{"formula": "amorphous In-Ga oxide (In:Ga = 2:1)", "case": "O atom (neighbours Ga at 1.84 Å (which has 4 O), Ga at 2.05 Å (5 O), In at 2.21 Å (6 O), In at 2.43 Å (6 O); 2.68 Å from the defect) at an O vacancy (charge 0; the missing O was bonded to 1 In and 2 Ga; nearest metals Ga at 1.5 Å, In at 2.1 Å, Ga at 2.1 Å, In at 3.0 Å and In at 3.5 Å), 1 eV broadening, energy scale calibrated to ZnO's measured peak", "xc": "r2SCAN with half a core hole", "remark": "not checked against measurements; a learned potential made the glass", "O K-edge absorption cross section at the 1st of 2 peaks [Mb]": 1.14, "O K-edge XAS intensity at the top of peak 2 of 2 (as a cross section) [Mb]": 0.92}